crystal; functional; remark; E_GB [J/m²]
asymmetric 37° grain boundary (-3 1 5)/(7 -3 -8) in L10 TiAl; DFT (r2SCAN); "not checked against measurements; sensitive to the k-points"; 1.34